Simulation summary

Q: What does HSE give for Co on La's site in hexagonal La2O3 (space group P-3m1) (charge +1, spin 5/2, about C3v symmetry, nucleus: Co with 4 O at 1.79 to 1.84 Å, part of the defect and with the most spin) (remark: not checked against measurements)?
A: The quadrupolar coupling constant C_Q of ⁵⁹Co is 72.1 MHz and the quadrupole asymmetry parameter is 0.00.

Task: estimate the PBEsol on HSE06 geometries result for Co on Sn's site in rutile SnO2 (space group P42/mnm) (charge +1, spin 1, about C2v symmetry, nucleus: Co with 6 O at 1.81 to 1.99 Å, part of the defect and with the most spin) (remark: not checked against measurements; the ground state is unsure; another electronic state than HSE06's; not a gapped ground state in this method).
Answer: quadrupolar coupling constant C_Q of ⁵⁹Co -56.4 MHz